Calculated properties

With PBEsol+DMFT, we obtain for Hf2TiMnAl3 in P6mm, #183 a largest lasting moment of a d shell in the paramagnet of 2.023 μB and a largest instantaneous moment of a d shell of 2.767 μB.
With HISS, we obtain for Mo3As in Pm-3n, #223 (remark: doubtful) a density of states within about 0.2 eV of the Fermi level of 0.402 states/eV per atom.
Calculations on NaCuC2 in P4/mmm, #123 (+2% biaxial strain in the (110) plane) with vdW-DF-cx yield a calculated smallest direct gap of 1.152 eV.
With PBEsol, we obtain for InB3N4 in P-43m, #215 (+2% biaxial strain in the (111) plane) an energy relative to the unstrained cell of 10.22 meV/atom and a mean in-plane stress, positive in tension of 10.43 GPa.
With HSE06, we obtain for K2Tl3InI6 in C2, #5 a calculated band gap of 3.13 eV.
With r2SCAN, we obtain for W3Mo5 in P4/mmm, #123 (remark: without LO-TO splitting) a top optical phonon of 260 cm⁻¹.
With PBEsol, we obtain for Ga4In in C2/m (remark: without LO-TO splitting) a top optical phonon of 215 cm⁻¹.
With r2SCAN, we obtain for AlSc2Zr in P4/mmm, #123 (on the lattice of MgSc2Zr) a density of states within about 0.2 eV of the Fermi level of 0.929 states/eV per atom, a mean Fermi velocity of 2.565 10⁵ m/s, a Drude plasma energy (mean over directions) of 3.213 eV, a Drude plasma energy (in the basal plane) of 3.509 eV, a Drude plasma energy (along c) of 2.518 eV and a resistivity times mean free path, ρλ (mean over directions) of 16.77 10⁻¹⁶ Ω m².
Calculations on BaSr5Se3Te3 in Cm, #8 with r2SCAN+rVV10 yield an energy of formation of -2.20 eV per atom.
Calculations on K2AlH5 in P4/mmm, #123 with PBEsol yield a volume of 15.0 Å³ per atom.
With HSE06, we obtain for Cd5S2SeTe2 in R3m, #160 a mean electron mass of 0.12 electron masses.
Calculations on Pb2GeSi9 in P3m1, #156 with PET-MAD-S 1.6 (machine-learned potential) yield a bulk modulus of 69 GPa.
Calculations on HfCuAg in I4mm with LAK yield a density of states within about 0.2 eV of the Fermi level of 0.602 states/eV per atom and a mean Fermi velocity of 2.777 10⁵ m/s.
With PBEsol, we obtain for Ba6PtAg in Amm2, #38 a density of states within about 0.2 eV of the Fermi level of 1.048 states/eV per atom.
Calculations on HfZrSi2 in Amm2, #38 with r2SCAN yield a resistivity at 300 K of 13.0 μΩ cm.
With MACE-MPA-0 (machine-learned potential), we obtain for Ga3Al2P4Sb in R3m, #160 an elastic constant C44 of 33.49 GPa, a Poisson's ratio (Hill average) of 0.297, a Vickers hardness (empirical estimate) of 5.421 GPa, a longitudinal speed of sound in a polycrystal of 5.723 km/s, a transverse speed of sound in a polycrystal of 3.078 km/s and an elastic Debye temperature of 363.5 K.